At the PET-OMat-S (machine-learned potential) level, NiPdGeSi (010) (Pmn2₁) (thickness t = 11.4 Å) shows a surface energy σ of 1.19 J/m2.